Computed values

Task: estimate the HSE06 result for CuCdGaS3 (Cm).
Answer: calculated E_g 1.4 eV